Calculated properties

- rhombohedral Au<sub>2</sub>Cu<sub>3</sub> (space group R-3m), neutral Au vacancy (V<sub>Au</sub>), Cu-rich environment, 35 atoms per supercell: HSE (remark: doubtful: it includes the strain energy of another functional's geometry) defect formation energy 1.3 eV
- trigonal CaScCu<sub>2</sub>Ga<sub>2</sub> (space group P-3m1), neutral Ca vacancy (V<sub>Ca</sub>), relative to the pure elements, supercell of 36 atoms: GGA-PBEsol (remark: doubtful) defect formation energy 3.5 eV
- In5Al (space group Cmmm), neutral In vacancy (site 1 of 3), 36-atom cell, Al-rich: HSE (remark: doubtful: it includes the strain energy of another functional's geometry) defect formation energy 0.2 eV
- orthorhombic MgRhSi<sub>2</sub> (space group Cmcm), neutral N interstitial (N<sub>i</sub>), relative to the pure elements, supercell of 32 atoms: PET-OMat-S (machine-learned potential) defect formation energy -0.3 eV
- orthorhombic ordered Sn<sub>0.125</sub>Ge<sub>0.125</sub>Si<sub>0.75</sub> (space group Amm2), neutral Ge-on-Si antisite defect (Ge<sub>Si</sub>) (next to 2 Ge and 2 Si), relative to the pure elements, supercell of 64 atoms: HSE (remark: doubtful: it includes the strain energy of another functional's geometry) defect formation energy -0.1 eV
- triclinic Fe<sub>4</sub>PdNi<sub>7</sub> (space group P-1), neutral Fe vacancy (V<sub>Fe</sub>) (next to 3 Fe and 9 Ni), relative to the pure elements, supercell of 24 atoms: HSE (remark: doubtful: it includes the strain energy of another functional's geometry) defect formation energy 1.3 eV
- monoclinic NaY<sub>2</sub>AgSe<sub>4</sub> (space group P2/m), neutral Y vacancy (V<sub>Y</sub>) (site 1 of 2), relative to the pure elements, supercell of 32 atoms: r²SCAN defect formation energy 7.4 eV
- tetragonal Ti<sub>3</sub>CuZn<sub>2</sub> (space group P4/mmm), neutral Ti vacancy (V<sub>Ti</sub>) (next to 4 Cu, 4 Ti and 4 Zn), relative to the pure elements, supercell of 24 atoms: MACE-MPA-0 (machine-learned potential) defect formation energy 1.9 eV
- monoclinic CaMg<sub>5</sub>Se<sub>6</sub> (space group C2/m), neutral Mg vacancy (V<sub>Mg</sub>) (site 2 of 3), relative to the pure elements, supercell of 36 atoms: r²SCAN defect formation energy 4.9 eV
- ZrIn6 (space group Fm-3m), neutral He interstitial, 28-atom cell, In-rich: SevenNet-0 (machine-learned potential) defect formation energy -0.1 eV
- monoclinic Nb<sub>4</sub>Pt<sub>5</sub>Ge<sub>5</sub> (space group C2), neutral Pt vacancy (V<sub>Pt</sub>) (8-fold site), relative to the pure elements, supercell of 28 atoms: HSE defect formation energy 3.7 eV
- CsGdS2 (space group P63/mmc), neutral Gd vacancy, 32-atom cell, from the pure elements: r²SCAN defect formation energy 10.5 eV
- orthorhombic Sc<sub>3</sub>CoAg<sub>2</sub> (space group Cmmm), neutral Sc vacancy (V<sub>Sc</sub>) (14-fold site), relative to the pure elements, supercell of 36 atoms: r2SCAN+rVV10 defect formation energy 1.4 eV
- rocksalt indium nitride, neutral F interstitial (F<sub>i</sub>), relative to the pure elements, supercell of 32 atoms: r²SCAN defect formation energy 1.7 eV
- TiCu2Al3 (space group Pm), neutral Cu vacancy (11-fold site), 24-atom cell, from the pure elements: LDA (remark: doubtful: it includes the strain energy of another functional's geometry) defect formation energy 1.6 eV
- hexagonal Zr<sub>2</sub>In (space group P6<sub>3</sub>/mmc), neutral In vacancy (V<sub>In</sub>), Zr-rich environment, 36 atoms per supercell: N12 (remark: doubtful: it includes the strain energy of another functional's geometry) defect formation energy 2.1 eV
- cubic Au<sub>3</sub>In<sub>4</sub> (space group I-43d), neutral In vacancy (V<sub>In</sub>), Au-rich environment, 28 atoms per supercell: vdW-DF-C09 (remark: doubtful: it includes the strain energy of another functional's geometry) defect formation energy 1.0 eV
- RuCuZn2 (space group C2/m), neutral O interstitial, 36-atom cell, from the pure elements: GGA-PBEsol defect formation energy -0.2 eV
- tetragonal MgHf<sub>2</sub>Ga<sub>9</sub> (space group P4/mmm), neutral Ga-on-Hf antisite defect (Ga<sub>Hf</sub>), relative to the pure elements, supercell of 24 atoms: GGA-PBEsol defect formation energy 1.8 eV
- monoclinic GaAl<sub>2</sub>AsSb<sub>2</sub> (space group Cm), neutral Ga-on-As antisite defect (Ga<sub>As</sub>), relative to the pure elements, supercell of 36 atoms: PBEsol+D3(BJ) (remark: doubtful: it includes the strain energy of another functional's geometry) defect formation energy 2.3 eV
- monoclinic Na<sub>5</sub>NpO<sub>6</sub> (space group C2/m), neutral Np-on-Na antisite defect (Np<sub>Na</sub>) (site 2 of 3), relative to the pure elements, supercell of 36 atoms: MACE-MPA-0+D3(BJ) (machine-learned potential) defect formation energy -3.6 eV
- Ca3Au8Si3 (space group P-1), neutral Si vacancy (5-fold site), 28-atom cell, from the pure elements: GGA-PBEsol defect formation energy 1.1 eV
- tetragonal SrGaSi (space group I4<sub>1</sub>md), neutral C interstitial (C<sub>i</sub>), relative to the pure elements, supercell of 30 atoms: PET-OMat-S (machine-learned potential) defect formation energy 2.1 eV
- tetragonal SrNiSn<sub>2</sub>Ge (space group I4mm), neutral Ni-on-Ge antisite defect (Ni<sub>Ge</sub>), relative to the pure elements, supercell of 25 atoms: r²SCAN defect formation energy 1.0 eV
- tetragonal SrCa<sub>2</sub>ZnN (space group P4/mmm), neutral interstitial N (N<sub>i</sub>), relative to the pure elements, supercell of 30 atoms: r2SCAN+SOC defect formation energy -1.5 eV
- monoclinic V<sub>2</sub>Al<sub>3</sub> (space group C2/m), neutral vanadium-on-Al antisite defect (14-fold site), V-rich environment, 30 atoms per supercell: MS-B86bl (remark: doubtful: it includes the strain energy of another functional's geometry) defect formation energy 0.2 eV
- rhombohedral Cd<sub>3</sub>Zn<sub>2</sub>Se<sub>4</sub>Te (space group R3m), neutral Zn vacancy (V<sub>Zn</sub>) (next to 4 Se), relative to the pure elements, supercell of 40 atoms: GGA-PBEsol (remark: doubtful) defect formation energy 2.8 eV
- trigonal TaSn<sub>4</sub>Se<sub>10</sub> (space group P-3m1), neutral Se vacancy (V<sub>Se</sub>) (site 4 of 5), relative to the pure elements, supercell of 45 atoms: optB88-vdW (remark: doubtful: it includes the strain energy of another functional's geometry) defect formation energy 0.9 eV
- orthorhombic Ti<sub>3</sub>TaGe<sub>2</sub>Si<sub>6</sub> (space group C222), neutral Ge vacancy (V<sub>Ge</sub>), relative to the pure elements, supercell of 24 atoms: r2SCAN+SOC (remark: doubtful: it includes the strain energy of another functional's geometry) defect formation energy 2.0 eV
- Sc3Pt7Si4 (space group P-1), neutral Sc-on-Pt antisite (next to 2 Si), 28-atom cell, from the pure elements: GGA-PBEsol defect formation energy 0.6 eV
- trigonal SnPtS<sub>4</sub> (space group P3m1), neutral S-on-Pt antisite defect (S<sub>Pt</sub>), relative to the pure elements, supercell of 24 atoms: MACE-MPA-0+D3(BJ) (machine-learned potential) defect formation energy 2.1 eV
- rhombohedral Pb<sub>2</sub>AsI (space group R3m), neutral Pb vacancy (V<sub>Pb</sub>) (6-fold site), relative to the pure elements, supercell of 28 atoms: GGA-PBEsol defect formation energy 1.3 eV